Calculated properties

Mg3PAs (Cmme), -3% biaxial strain in the (100) plane by GW (G₀W₀@PBE) => calculated min. direct gap 1.450 eV